DFT results

crystal & space group & case & method & remark & result \\
\hline
indium monophosphide & No. 216 & In-site Be at the In core of the 90° Lomer dislocation, Burgers vector 1/2⟨110⟩, line along ⟨110⟩, glide plane (001), core structure: 5/7 ring, one defect per 16.7 Å of line & r2SCAN & this method missed its lab check in Si; includes the potential of a charged line, which depends on the cell; the crystal between the cell's cores is strongly sheared & binding energy to the dislocation (positive if they attract, Fermi level at mid-gap, charge +1 at the core and -1 in the bulk) 0.61 eV; binding energy to the dislocation (positive if they attract, charge -1) 0.11 eV \\
aluminium nitride & No. 186 & substitutional Cr on the Al site at a pure-screw threading dislocation (b = c), b = [0001], line direction [0001], lowest-energy core found, one defect every 10.0 Å along the line & r2SCAN & this method missed its lab check in Si & binding energy to the dislocation (positive if they attract, Fermi level 1.18 eV above the valence band) 1.44 eV; binding energy to the dislocation (positive if they attract, Fermi level 3.33 eV above the valence band) 3.12 eV \\
gallium monoarsenide & No. 216 & B_Ga at the As-core Lomer edge dislocation, Burgers vector 1/2⟨110⟩, line along ⟨110⟩, glide plane (001), core structure: 5/7 ring, one defect per 16.0 Å of line & dielectric-dependent r2SCAN hybrid on r2SCAN geometries & the same calculation in r2SCAN missed its lab check in Si; the crystal between the cell's cores is strongly sheared & binding energy to the dislocation (positive if they attract, charge 0) 1.00 eV \\
SiC & F-43m & Sc on Si's site at the Si core of the Lomer edge dislocation, Burgers vector 1/2⟨110⟩, line along ⟨110⟩, glide plane (001), core structure: 5/7 ring, one defect per 12.3 Å of line & r2SCAN & this method missed its lab check in Si; the crystal between the cell's cores is strongly sheared & binding energy to the dislocation (positive if they attract, charge -1) 2.20 eV; binding energy to the dislocation (positive if they attract, charge 0) 2.23 eV \\
Si & Fd-3m & interstitial Pt at the 90° Shockley partial, Burgers vector 1/6⟨112⟩, line along ⟨110⟩, glide plane (111), core structure: glide set, with the single-period reconstruction, one defect per 15.4 Å of line & HSE06 on r2SCAN geometries & the same calculation in r2SCAN missed its lab check; the clean core has a lower form, which was corrected for & binding energy to the dislocation (positive if they attract, charge 0) 1.17 eV \\
gallium monophosphide & No. 216 & As_Ga substitutional defect at a 30° Shockley partial with Ga core, Burgers vector 1/6⟨112⟩, line along ⟨110⟩, glide plane (111), core structure: glide set, with its core atoms paired along the line, one defect per 15.4 Å of line & HSE06 on r2SCAN geometries & the same calculation in r2SCAN missed its lab check in Si & binding energy to the dislocation (positive if they attract, charge 0) 1.26 eV \\
germanium & No. 227 & interstitial Na at the perfect screw dislocation, Burgers vector 1/2⟨110⟩, line along ⟨110⟩, core structure: glide set, reconstructed with a double period, one defect per 16.1 Å of line & r2SCAN & this method missed its lab check in Si; the clean core has a lower form, which was corrected for; the clean dislocation would itself be charged & binding energy to the dislocation (positive if they attract, charge +1) 1.10 eV \\
aluminium antimonide & No. 216 & interstitial Cu at the core of the 30° Shockley partial dislocation with Sb core atoms, Burgers vector 1/6⟨112⟩, line along ⟨110⟩, glide plane (111), core structure: glide set, with its core atoms paired along the line, one defect per 17.5 Å of line & HSE06 on r2SCAN geometries & the same calculation in r2SCAN missed its lab check in Si; the clean core has a lower form, which was corrected for; includes the potential of a charged line, which depends on the cell & binding energy to the dislocation (positive if they attract, Fermi level 0.14 eV above the valence band) 0.01 eV; binding energy to the dislocation (positive if they attract, Fermi level 1.01 eV above the valence band) 1.42 eV \\
boron monoarsenide & No. 216 & Ge_B substitutional defect at a 30° Shockley partial with B core, Burgers vector 1/6⟨112⟩, line along ⟨110⟩, glide plane (111), core structure: glide set, with its core atoms paired along the line, one defect per 13.5 Å of line & r2SCAN & this method missed its lab check in Si; the clean dislocation would itself be charged; includes the potential of a charged line, which depends on the cell & binding energy to the dislocation (positive if they attract, charge +1) 0.98 eV \\
gallium(III) antimonide & No. 216 & S_Sb substitutional defect at a 30° Shockley partial with Sb core, Burgers vector 1/6⟨112⟩, line along ⟨110⟩, glide plane (111), core structure: glide set, with its core atoms paired along the line, one defect per 17.3 Å of line & r2SCAN & this method missed its lab check in Si; includes the potential of a charged line, which depends on the cell & binding energy to the dislocation (positive if they attract, Fermi level 0.09 eV above the valence band) 0.55 eV; binding energy to the dislocation (positive if they attract, Fermi level 0.36 eV above the valence band) 1.09 eV \\
metallic silver & No. 225 & Sn_Ag at the 1/2⟨110⟩ edge dislocation, 1/2⟨110⟩(111) slip system, dislocation line along ⟨112⟩, one defect every 9.9 Å along the dislocation & r2SCAN on PBEsol geometries & this method missed its lab check & binding energy to the dislocation (positive if they attract) 0.16 eV \\
gallium mononitride & No. 186 & Be interstitial at the c-type screw TD, b = [0001], line direction [0001], lowest-energy core found, one defect every 10.4 Å along the line & r2SCAN & this method missed its lab check in Si & binding energy to the dislocation (positive if they attract, Fermi level at mid-gap, charge 0 at the core and +2 in the bulk) 2.98 eV; binding energy to the dislocation (positive if they attract, charge +2) 2.42 eV \\
carbon & No. 227 & Ti substituting for C at the 30° Shockley partial, Burgers vector 1/6⟨112⟩, line along ⟨110⟩, glide plane (111), core structure: glide set, with its core atoms paired along the line, one defect per 10.1 Å of line & r2SCAN & this method missed its lab check in Si & binding energy to the dislocation (positive if they attract, charge 0) 3.88 eV; binding energy to the dislocation (positive if they attract, charge -1) 4.39 eV \\
columbium & No. 229 & Bi_Nb at the 1/2⟨111⟩ screw dislocation, dislocation with b = 1/2⟨111⟩ lying along ⟨111⟩, defect–image distance 8.5 Å along the line & r2SCAN on PBEsol geometries & this method missed its lab check in other metals; only the best place tried, as it's hardly bound or is repelled & binding energy to the dislocation (positive if they attract) -0.11 eV \\
elemental tantalum & No. 229 & Cl occupying an interstitial site at a ⟨100⟩ dislocation of edge character, b = ⟨100⟩, line direction ⟨011⟩, slip plane (011), defect spacing of 9.3 Å along the line & PBEsol & the same calculation in r2SCAN missed its lab check & binding energy to the dislocation (positive if they attract) 2.84 eV \\
zinc monosulfide & No. 216 & Cl_S substitutional defect at a 30° Shockley partial with S core, Burgers vector 1/6⟨112⟩, line along ⟨110⟩, glide plane (111), core structure: glide set, unreconstructed, one defect per 15.2 Å of line & r2SCAN & this method missed its lab check in Si; includes the potential of a charged line, which depends on the cell & binding energy to the dislocation (positive if they attract, charge +1) 1.40 eV \\